{"compound": "GaSb(110) with a TaN overlayer", "method": "r2SCAN with HSE06 band edges", "remark": "this method failed a lab check: a barrier's change between two contacts on one III–V crystal; this method failed a lab check: a barrier's change between two nitrides or other such compounds on Si or Ge", "n-SBH [eV]": 0.498, "p-SBH [eV]": 0.0391}